DFT results

Heusler MgNi2Sb was studied in the RPA on formation and cohesion (on r2SCAN's orbitals), where its ACFDT-RPA formation energy equals -0.26 eV/atom and its RPA atomization energy per atom equals 3.41 eV/atom.
La3Ni6Zn5 in Immm was studied in DFT-r2SCAN, where its compression modulus equals 92 GPa.
Within r2SCAN+D4, Bi2Ge3Se6 in R3m is found to have a density of 6.46 g cm⁻³, an E_hull (compound itself excluded from the hull) of 74 meV/atom and a density of states at the Fermi level of 0.16 per eV per atom.
SrCaCu in Cmcm was studied in r2SCAN+rVV10, where its net magnetic moment μ equals 0.00 Bohr magnetons per atom.
Within DFT-r2SCAN, the (110) surface of Zn7BeIn8Al8O32 in Fmm2 is found to have a surface energy σ of 1.25 J/m².
Within a fit to the RPA's screening (on r2SCAN's bands), K6HgS4 in P63mc is found to have a reciprocal screening length of 1.18 Å⁻¹.
Within the study of a defect (r2SCAN, against HSE06's band edges), Cu_Si in 6H-SiC is found to have a defect formation energy E_f (EF at midgap, most favorable chemical potentials) of 4.66 eV and a defect formation energy E_f (most stable site, EF at mid-gap, growth conditions favoring the defect) of 4.66 eV.
Within r2SCAN+rVV10, Ba3Au2 in R-3 is found to have a ΔHf of -0.63 eV/atom.